{"compound": "ferroelectric o-phase (Pca21) Hf0.5Zr0.5O2 (111) layer between two grounded Ru (0001) contacts", "system": "6 cation planes thick, ordered alloy, hcp Ru strained to fit the film, abrupt single-domain model, polarization counted from cubic fluorite, with Pt in place of the metal of the electrode's first plane at its top interface, polarized toward the top interface", "method": "RPBE on r2SCAN+rVV10 geometries", "remark": "not checked against measurements", "ΔΦ_Bn at the top interface vs. the unmodified interface [eV]": 0.07}
{"compound": "a shorted capacitor of polar (Pca21) Hf0.5Zr0.5O2 (001) between W(110) electrodes", "system": "8 cation planes thick, ordered alloy, bcc W strained to fit the film, abrupt single-domain model, polarization counted from cubic fluorite, with Ti in place of the metal of the electrode's first plane at its top interface, polarized away from the top interface", "method": "PBEsol on r2SCAN+rVV10 geometries", "remark": "not checked against measurements", "ΔΦ_Bn at the top interface vs. the unmodified interface [eV]": -0.35}
{"compound": "TiN/o-Hf0.5Zr0.5O2/TiN stack in short circuit ((001)-oriented Pca2_1 film, Ti-terminated (111) electrodes)", "system": "8 cation planes thick, ordered alloy, rock-salt TiN strained to fit the film, abrupt single-domain model, polarization counted from cubic fluorite, with Al in place of the metal of the electrode's first plane at its top interface, polarized toward the top interface", "method": "TASK on r2SCAN+rVV10 geometries", "remark": "not checked against measurements; electrons in the film probably pin an interface's barrier; the film became distorted at an interface; the reference film became distorted at an interface", "ΔΦ_Bn at the top interface vs. the unmodified interface [eV]": -0.13}
{"compound": "shorted MIM capacitor with a wurtzite Al0.67Sc0.33N(0001) dielectric and Mo(110) electrodes", "system": "8 cation planes thick, ordered alloy with zigzag chains of the rarer cation, bcc Mo strained to fit the film, abrupt single-domain model, with Ru in place of the metal of the electrode's first plane at its top interface, polarized toward the top interface", "method": "LDA on r2SCAN+rVV10 geometries", "remark": "not checked against measurements; an electrode reconstructed", "ΔΦ_Bn at the top interface vs. the unmodified interface [eV]": -0.08}